- BaCaSr$_{2}$Au$_{8}$ (No. 12): r²SCAN+D3(BJ)-ATM atomic volume 25.0 Å³ per atom
- YNiHgGe$_{2}$ (No. 119), using the YNiHgSi$_{2}$ cell parameters: r²SCAN lowest optical-branch frequency at the BZ center (negative for an imaginary mode) 18.22 cm⁻¹
- CdIn2Se2Te2 (C2): GGA-PBEsol atomic volume 31.5 Å³ per atom
- BaCo$_{2}$Sb$_{2}$ (No. 139): HSE (remark: doubtful: it relaxed to a cell whose proportions differ from the given one's by over 8%) lowest optical-branch frequency at the BZ center (negative for an imaginary mode) -60.39 cm⁻¹
- Mn$_{2}$SnS$_{4}$ (No. 65), shear strain of +2.25% between the [010] and [100] directions: rev-vdW-DF2+SOC magnetic moment per atom 0.00 μB per atom
- keutschite (AgCu$_{2}$AsS$_{4}$): r²SCAN heat of formation -0.26 eV atom⁻¹
- VNbAs$_{2}$P$_{2}$ (No. 8): revTPSS theoretical band gap 0.00 eV
- lead disulfide (PbS$_{2}$) (No. 58): GGA-PBEsol theoretical band gap 0.47 eV
- SrHN (No. 107): DD-RSH-CAM theoretical min. direct gap 3.947 eV
- MoNi (No. 51), shear strain of +2.25% between the [001] and [100] directions: GGA-PBEsol near-Fermi-level density of states (DOS, window half-width ≈ 0.2 eV) 0.892 states/eV per atom, average electron speed at the Fermi level 3.244 10⁵ m/s, strain-induced change in total energy 2.177 meV per atom, shear stress 2.434 GPa
- Mg$_{2}$HfO$_{4}$ (No. 12), -0.75% (100) biaxial strain: HSE theoretical band gap 5.57 eV
- Pd$_{2}$CuSn (No. 139), -3% (010) biaxial strain: MACE-MPA-0 (machine-learned potential) atomic volume 15.4 Å³ per atom
- SnCd$_{3}$SSe$_{3}$ (No. 160), using the SnGe$_{3}$SSe$_{3}$ cell parameters: HSE near-Fermi-level density of states (DOS, window half-width ≈ 0.2 eV) 0.084 states/eV per atom
- Al$_{2}$Si$_{2}$AsP (No. 8): r²SCAN+D3(BJ) atomic volume 21.0 Å³ per atom
- Au$_{2}$CuSbSe$_{4}$ (No. 121): BEEF-vdW near-Fermi-level density of states (DOS, window half-width ≈ 0.4 eV) 0.565 states/eV per atom
- molybdenum hemicarbide (Mo$_{2}$C) (No. 164): LAK heat of formation -0.07 eV atom⁻¹ [experiment: Mo2C (phase not stated): formation enthalpy -10.9 kcal/mol (298 K)]